First-principles data

B3LYP-D4/C-PCM with 12 explicit outer waters gives the aqueous species MoOCl2(OH)3²⁻ (octahedral, doublet) an average Mo–Cl bond length of 2.626 angstrom, a mean bond length ⟨Mo–O_oxo⟩ of 1.704 angstrom, a mean bond length ⟨Mo–OH⟩ of 1.989 angstrom, a number of hydrogen bonds donated to outer-sphere water molecules of 3 and a H-bond count with outer waters (solute as acceptor) of 11.